Calculated properties

diamond cubic silicon, Pd_{Si}–H_{i} complex, charge 0, spin 1/2, about C1 symmetry, nucleus: H with 1 Pd at 1.66 Å and 1 Si at 1.70 Å, part of the defect, 2.57 Å from the atom with the most spin by PBEsol on HSE06 geometries => ¹H Fermi contact coupling -7.38 MHz, ¹H dipolar hyperfine coupling T (A∥ = a_iso + 2T) -2.31 MHz, local spin population from Voronoi analysis 0.022 electrons
uncovered (110) face of molybdenum, surface Mo atom (bonded to H and 10 Mo; level with the adsorbate-free surface's top heavy atom; one of 4 alike) beside reacted C2H4 (split into C2H2 (on Mo) and 2 × H (on Mo)), surface coverage 0.89 nm⁻² by PBEsol ΔSCF on r2SCAN+rVV10 geometries (remark: other products may be lower) => Mo 3d5/2 core-electron binding energy (CEBE) from EF on a scale anchored to one measured line 227.70 eV, Mo 3d5/2 BE shift from the substrate signal -0.20 eV
gas-phase dissociation Ag(PH3)⁻ (in loosely held pieces) → Ag⁻ + PH3 by ωB97M-V//ωB97X-D3(BJ) (remark: not checked against measurements) => reaction energy for dissociation at 0 K 0.14 eV
uncovered (110) face of tungsten, B atom (bonded to 4 H and B) of intact adsorbed B2H6, surface coverage 0.88 nm⁻² by r2SCAN ΔSCF on r2SCAN+rVV10 geometries (remark: its lab check passed, but had no case like this; partly dissociated, with a bond stretched by over 18%; at best metastable, as a reacted form is lower) => B 1s core-electron binding energy (CEBE) from EF on a scale anchored to one measured line 188.73 eV
interstitial F in amorphous InGaZnO4, at a site where it rests at charge -1 as a fluoride ion, with F bonded to Ga at 1.91 Å, Zn at 2.09 Å, Fermi level at the conduction band minimum, against ½F2 by hybrid DFT (HSE06) (remark: a learned potential made the glass; not checked against measurements; one site in one model) => defect formation energy E^f[X^q] for q = -1 -3.26 eV
SiH3SiH2/RuSi(110) (CsCl-type, Ru/Si-terminated) by rev-vdW-DF2 (remark: this method missed its lab check; a bond is so stretched that an adsorbate may be little more than its pieces; some starts fell apart, so it may be short-lived) => formation energy w.r.t. SiH4(g) + H2(g) -2.38 eV
gaseous YBr2, name: yttrium dibromide by ωB97X-D3(BJ) => center–ligand internuclear distance R(Y–Br) 2.560 Å, Br–Y–Br angle 132 deg
amorphous gallium zinc oxide with an atomic Ga:Zn ratio of 1:5, O atom (neighbours Zn at 1.89 Å (which has 2 O), Zn at 1.97 Å (4 O), Zn at 2.00 Å (4 O), Zn at 2.12 Å (4 O); 3.31 Å from the defect) at an O vacancy (charge +1; the missing O was bonded to 4 Zn; nearest metals Zn at 1.7 Å, Zn at 1.9 Å, Zn at 2.1 Å, Zn at 2.5 Å and Zn at 3.4 Å) by HSE06 on r2SCAN geometries (remark: a learned potential made the glass; this form is never the stable one in HSE06) => site-projected s spin magnetisation (PAW sphere) 0.005 electrons, on-site p spin magnetisation within the PAW radius 0.069 electrons
Σ73 (661)[1-10] symmetric tilt grain boundary in fcc Cu by DFT (r2SCAN) => r_max of interstitial sites (site centre to nearest nucleus) 1.95 Å
HF-aided reaction of Si(NH2)3-N(SiH3)2 (SiN cluster model) with liquid water to break the Si-N bond, 1 M etchant, 3 more waters treated explicitly, associative channel by LC-ωPBE-D3(BJ)/SMD//B3LYP-D4 (remark: this method missed its lab check) => reactant-complex free energy at 25 °C, referenced to the free reactants -7.1 kJ/mol, Gibbs free energy of the first transition state (Si-O bond formation) relative to the separated reactants at 25 °C 26.8 kJ/mol, free energy of intermediate 1 (adduct) at 25 °C with respect to the separated reactants -6.1 kJ/mol, free energy at 25 °C of the second activated complex (2 hydrogen transfers) relative to the sum of the individual reactant free energies 4.6 kJ/mol, Gibbs energy ΔG of the 2nd intermediate (addition complex) relative to the infinitely separated reactants at 25 °C -2.0 kJ/mol, relative free energy of TS3 (2 H transfers, 25 °C, isolated reactants = 0) 5.9 kJ/mol
aqueous [Ta(C4H3O6)(OH)3]⁻, distorted octahedral, singlet, ligand bound by 1 alcohol O and 2 carboxyl O, protonated at alcohol O; ligand, in any protonation state: L-tartrate by B3LYP-D4/C-PCM with no outer waters => largest harmonic vibrational wave number ν̃ 3822 cm^-1
4H-silicon carbide (No. 186), Te_{C}, 4H structure, k site of the C sublattice, defect charge +2, 1e20 defects per cm³, phonon-carrier scattering excluded, isotropic average by HSE06 (partly with r2SCAN force constants) + T-matrix and Boltzmann transport (remark: the same calculation in r2SCAN missed its lab check on dopants that give free carriers; the defect's scattering is probably a little low; from a small supercell, whose images affect the defect strongly) => κL (300 K, boundary MFP 20 nm) 24.1 W m⁻¹ K⁻¹, κL (300 K, boundary MFP 100 nm) 48.9 W m⁻¹ K⁻¹, κL (300 K, boundary MFP 1000 nm) 76.6 W m⁻¹ K⁻¹
gas-phase reaction BH2OH → BH2O + H by optB88-vdW//PBE0-D3(BJ) (remark: not checked against measurements) => ΔH_rxn at 298 K 389.3 kJ/mol
inward diffusion of H at the Rh(100) surface, 1.7 H atoms/nm², from its most stable site up to 2.15 Å deep to that 2.15 to 4.3 Å deep by BEEF-vdW on rescaled rev-vdW-DF2 geometries => overall activation barrier Ea (not ZPE-corrected) 0.36 eV
loss of one Si atom from Si(NSi2H6) to give NSi2H6 in the gas phase by B2GP-PLYP-D3(BJ)//ωB97X-D3(BJ) (remark: not checked against measurements) => BDE at 0 K 4.58 eV
CH2C(CH2)NH adsorbed on Al-terminated θ-CuAl2(001) by r2SCAN+rVV10//rev-vdW-DF2 (remark: the same calculation in rev-vdW-DF2 missed its lab check; the surface itself rearranges) => formation energy relative to CH4(g), NH3(g) and H2(g) 1.79 eV